## Na3Tl2Br5 (C2/m), neutral Br monovacancy (V_Br) (6-fold site), 30-atom cell
DFT (LDA) results
remark: doubtful: the moment doesn't fit the electron count, so bands are partly filled on this k-mesh
net spin moment of the cell: 0.706 μB
largest spin moment on one atom: 0.057 μB

## SiO2 (C2/c), Nb at the Si position (Nb_Si) (site 1 of 2), 1 in 18
DFT (r2SCAN) results
net spin moment of the cell: 1 μB
largest spin moment on one atom: 0.470 μB

## Na3BS3 (C2/c), Cl substituting for S (site 2 of 2), 1 in 12
DFT-PBEsol results
net spin moment of the cell: 1 μB
largest spin moment on one atom: 0.237 μB

## B5N2PAs2 (Cm), neutral N monovacancy (V_N) (site 1 of 2), 30-atom cell
r²SCAN+rVV10 results
net spin moment of the cell: 1 μB
largest spin moment on one atom: 0.201 μB

## thortveitite-type In2Ge2O7 (C2/m), Re substituting for Ge, 1 in 8
DFT (LDA) results
remark: doubtful: the moment doesn't fit the electron count, so bands are partly filled on this k-mesh
net spin moment of the cell: 1.764 μB
largest spin moment on one atom: 1.174 μB

## Ba5Bi2O2 (P4/mmm), Sn at the Bi position (Sn_Bi) (12-fold site), 1 in 8
r²SCAN+D3(BJ) results
remark: doubtful
net spin moment of the cell: 0.500 μB
largest spin moment on one atom: 0.248 μB

## PbZrO3 (Imma), Ga at the Pb position (Ga_Pb), 1 in 8
DFT-PBEsol results
net spin moment of the cell: 1 μB

## BiRuF6 (R-3), Sn at the Ru position (Sn_Ru), 1 in 4
r²SCAN+D3(BJ)-ATM results
net spin moment of the cell: 2 μB
largest spin moment on one atom: 0.489 μB

## NbVO5 (Pnma), P at the O position (P_O) (site 4 of 4), 1 in 20
r²SCAN+D3(BJ) results
net spin moment of the cell: 1 μB
largest spin moment on one atom: 0.419 μB

## SrFeO6I (P312), neutral O monovacancy (V_O), 27-atom cell
mTASK results
remark: not the ground state
net spin moment of the cell: 15 μB
largest spin moment on one atom: 4.281 μB

## MgCdTe2 (Pmn2_1), neutral Mg monovacancy (V_Mg), 32-atom cell
DFT-PBEsol results
remark: doubtful
net spin moment of the cell: 0.270 μB
largest spin moment on one atom: 0.039 μB

## Sc3Co2Ga (P4/mmm), neutral Sc monovacancy (V_Sc) (13-fold site), 24-atom cell
DFT-PBEsol results
remark: doubtful
net spin moment of the cell: 1.645 μB

## KNaSr2Br6 (R3), neutral Br monovacancy (V_Br) (site 1 of 2), 30-atom cell
MVS results
net spin moment of the cell: 1.002 μB
largest spin moment on one atom: 0.037 μB

## AgGaSe2O8 (C2/m), neutral Ag on the Ga site (Ag_Ga), 48-atom cell
DFT-PBEsol results
remark: doubtful: the moment doesn't fit the electron count, so bands are partly filled on this k-mesh
net spin moment of the cell: 1.529 μB
largest spin moment on one atom: 0.435 μB

## HP-Bi2O3 (P31c), Si at the Bi position (Si_Bi) (3-fold site), 1 in 16
N12 results
remark: doubtful: the moment doesn't fit the electron count, so bands are partly filled on this k-mesh
net spin moment of the cell: 0.778 μB
largest spin moment on one atom: 0.057 μB

## B20 RuGe (P2_13), Se at the Ru position (Se_Ru), 1 in 16
DFT-PBEsol results
remark: doubtful: the moment doesn't fit the electron count, so bands are partly filled on this k-mesh
net spin moment of the cell: 1.452 μB
largest spin moment on one atom: 0.138 μB

## Cs3PtH5 (P4/mbm), Li at the Pt position (Li_Pt), 1 in 4
DFT (r2SCAN) results
net spin moment of the cell: 1 μB
largest spin moment on one atom: 0.110 μB

## KNaWO2F4 (P4/nmm), N at the O position (N_O) (site 1 of 2), 12.5% N
DFT (r2SCAN) results
net spin moment of the cell: 1 μB
largest spin moment on one atom: 0.515 μB

## Co3Cu4Al7 (P4/mmm), Zn at the Al position (Zn_Al) (site 1 of 4), 14.3% Zn
DFT-PBEsol results
remark: doubtful
net spin moment of the cell: 0.621 μB

## Ni5AlSe2, neutral Ni on the Al site (Ni_Al) in a sheet, 32-atom cell
DFT-PBEsol results
remark: doubtful
net spin moment of the cell: 3.147 μB

## Na3FeF6 (P2_1/c), Mn at the Fe position (Mn_Fe), 1 in 4
TM results
net spin moment of the cell: 19 μB
largest spin moment on one atom: 4.188 μB

## 3R-CuAlO2, Fe at the Cu position (Fe_Cu), 25% Fe
BLYP results
net spin moment of the cell: 3 μB
largest spin moment on one atom: 2.874 μB

## Li8IrO6 (R-3), Pb substituting for Li (4-fold site), 12.5% Pb
hybrid DFT (HSE06) results
net spin moment of the cell: 0.000 μB
largest spin moment on one atom: 0.000 μB

## trirutile Ta2VO6, Cl at the O position (Cl_O) (site 2 of 2), 1 in 24
DFT-PBEsol results
remark: not the ground state
net spin moment of the cell: 11 μB
largest spin moment on one atom: 1.965 μB

## Rb5NaO2Te (P4/mmm), neutral Na monovacancy (V_Na), 36-atom cell
EV93 results
net spin moment of the cell: 1.005 μB
largest spin moment on one atom: 0.265 μB

## Ti4Rh3Co (P4/mmm), Hf substituting for Ti (13-fold site), 1 in 16
r²SCAN+rVV10 results
remark: doubtful
net spin moment of the cell: 4.222 μB

## Ag3NO3Se (R3c), Mn at the Ag position (Mn_Ag), 1 in 12
DFT (r2SCAN) results
remark: doubtful: the moment doesn't fit the electron count, so bands are partly filled on this k-mesh
net spin moment of the cell: 5.02 μB
largest spin moment on one atom: 4.202 μB

## Ba2RuH6 (Fm-3m), neutral Ru monovacancy (V_Ru), 36-atom cell
DFT (r2SCAN) results
net spin moment of the cell: 2 μB

## AgCuAsO4 (I-4), Cd at the Ag position (Cd_Ag), 1 in 4
DFT-PBEsol results
net spin moment of the cell: 2.934 μB
largest spin moment on one atom: 0.440 μB

## Li2O (Fm-3m), Ge substituting for O, 1 in 16
SCAN results
net spin moment of the cell: 2 μB
largest spin moment on one atom: 0.696 μB

## ε-InSe (P-6m2), Al substituting for Se (site 1 of 2), 1 in 16
mTASK results
remark: doubtful: the moment doesn't fit the electron count, so bands are partly filled on this k-mesh
net spin moment of the cell: 0.778 μB
largest spin moment on one atom: 0.094 μB

## Zr6S3Se8Cl, freestanding sheet, middle pair
hybrid DFT (HSE06) results
remark: doubtful
net spin moment of the cell: 0.000 μB